According to rSCAN, TiHf$_{2}$S$_{3}$Se$_{3}$ (space group P3m1) has a m$_{h}$* (harmonic average over directions) of 0.207 m₀.
According to revPBE, ScCu2InO4 (space group P2/m) (+1% biaxial strain in the (001) plane) (remark: doubtful) has a m$_{h}$* (harmonic average over directions) of 4.325 m₀.
At the DFT-PBEsol level, wurtzite GaP (space group P63mc) (-1.5% biaxial strain in the (0001) plane) shows a m$_{e}$* of 0.31 m₀. As measured, GaP (F-43m) has an electron mass of 0.25 m_e (n-type, cyclotron mass, B along [100], pulsed-field cyclotron resonance).
According to DFT-PBEsol, Cu3Ge (space group P-6m2) (-1.5% biaxial strain in the (0001) plane) has a strain along the (0001) plane normal of 1.177 %.
According to DFT-PBE, CoPd$_{5}$Si$_{2}$Ge (space group Amm2) (remark: doubtful: it includes the strain energy of another functional's geometry) has a ΔE$_{f}$ of -0.47 eV atom⁻¹.
According to DFT-PBEsol, PdK$_{2}$C$_{2}$ (space group P$\bar{3}$m1) has a lowest optical phonon frequency at Γ (imaginary shown as negative) of 52.67 cm-1, an average ε$_{∞}$ of 5.668 and an isotropically averaged refractive index n(λ → ∞) of 2.381.
At the DFT-PBEsol level, SnNiCo (space group P3m1) (remark: doubtful) shows a ΔE$_{f}$ of -0.06 eV atom⁻¹.
According to DFT (r2SCAN), NaCl-type strontium sulfide (ε = +3% along [001], all other strain components zero) has a lowest optical phonon frequency at Γ (imaginary shown as negative) of 143.3 cm-1.
At the SevenNet-0+D3(BJ) (machine-learned potential) level, MgBaK2P2O8 (space group P-3m1, trigonal) shows a VRH shear modulus G of 44.91 GPa, an isotropic Young's modulus in the Voigt–Reuss–Hill (VRH) scheme of 113.7 GPa, an elastic modulus C$_{11}$ of 157.5 GPa, an elastic modulus C$_{12}$ of 65.32 GPa, an elastic modulus C$_{13}$ of 35.09 GPa and an elastic modulus C$_{33}$ of 147.5 GPa.
At the DFT-PBE level, Ga$_{4}$P$_{2}$AsSb (space group Amm2) shows a Debye temperature from elastic wave velocities of 334.3 K.
According to PET-MAD-S 1.6 (machine-learned potential), ordered Ta$_{0.5}$Nb$_{0.5}$N (space group P$\bar{6}$m2) ((0001) biaxial strain, ε = +3%) has a strain energy of 35.93 meV/atom and a mean biaxial stress (tension positive) of 17.64 GPa.
According to PBE+D3(BJ), Mo$_{3}$WS$_{7}$Se (space group P3m1) ((0001) biaxial strain, ε = +2%) (remark: doubtful: the gap is so narrow that the bands may be inverted) has a m$_{h}$* (harmonic average over directions) of 0.786 m₀.